Simulation summary

formula	symmetry	method	heat of formation [eV atom⁻¹]
La8GaTa6TcO32	P1	r2SCANh	-3.3
ordered Cd₀.₇₅Zn₀.₂₅O	P4̄3m	HSE06	-1.1